{"formula": "ScAlCO", "sg": "P6_3mc", "xc": "r2SCAN+rVV10", "net moment [μB per atom]": 0.0}
{"formula": "L12 Cu3Al", "xc": "DFT-r2SCAN", "shear modulus [GPa]": 45}
{"formula": "BaLa3MgAlO8", "sg": "Amm2", "xc": "DFT-r2SCAN", "density [g/cm³]": 6.39, "energy above competing phases [meV/atom]": 35, "cohesive energy [eV/atom]": 6.40}
{"formula": "CuSi8As8S7", "sg": "P1", "xc": "r2SCAN+rVV10", "density [g/cm³]": 3.48, "energy above competing phases [meV/atom]": 152, "cohesive energy [eV/atom]": 3.93, "states at Fermi level [per eV per atom]": 0.09}
{"formula": "SbTe2F6", "sg": "P-1", "case": "(111)-oriented surface", "xc": "r2SCAN+rVV10", "ionization potential [eV]": 7.5}
{"formula": "La4Sb3S", "sg": "P2/c", "case": "(10-1)-oriented surface", "xc": "DFT-r2SCAN", "surface energy [J/m²]": 0.5}
{"formula": "Ca7Pt24GeO48", "sg": "Cmm2", "case": "non-spin-polarized", "xc": "DFT-r2SCAN", "density [g/cm³]": 10.13, "cohesive energy [eV/atom]": 4.81}
{"formula": "Cs2NaGdCl6", "sg": "Fm-3m", "case": "(111) surface", "xc": "DFT-r2SCAN", "surface energy [J/m²]": 0.2}
{"formula": "Ni-Cu-Al compound NiCuAl", "sg": "Cmcm", "case": "(130)-oriented surface, non-spin-polarized", "xc": "RPBE", "surface energy [J/m²]": 1.6}
{"formula": "yttrium aluminum oxide YAlO3", "sg": "Pnma", "case": "(100)-oriented surface", "xc": "the study of adsorption in HSE06+D4 (starting from r2SCAN's structures)", "adsorption energy of H by HSE06+D4 [eV]": 0.919}
{"formula": "realgar (As4S4)", "sg": "P21/c", "xc": "r2SCAN's harmonic phonons", "zero-point shift of the gap at a fixed lattice, with r2SCAN's phonons [meV]": -103, "shift of the gap at 300 K at a fixed lattice, with r2SCAN's phonons [meV]": -254}
{"formula": "HfCu6Si2", "sg": "P4/mmm", "xc": "r2SCANh", "volume [Å³ per atom]": 13}
{"formula": "Fe-Pt compound Fe5Pt3", "sg": "Cmmm", "xc": "DFT-PBEsol", "energy of formation [eV per atom]": -0.1}
{"formula": "Tc5Si3", "sg": "I4/mcm", "case": "(111) surface", "xc": "DFT-PBEsol", "surface energy [J/m²]": 2.6}
{"formula": "Ti-Ir-Ga compound Ti6IrGa", "sg": "Pm-3", "xc": "DFT-PBEsol", "shear modulus [GPa]": 29, "Young's modulus [GPa]": 81}
{"formula": "silver tantalum sulfide AgTaS3", "sg": "Cmcm", "xc": "DFT-r2SCAN", "energy of formation [eV per atom]": -0.8}